First-principles data

- Ti substituting for Sc at the Σ3 (112)[1-10] symmetric tilt grain boundary in L12 Al3Sc, 0.61 solute atoms per nm²: r2SCAN (remark: not checked against measurements) segregation energy from the same sort of site in bulk Al3Sc (negative if bound) at the most stable site -0.45 eV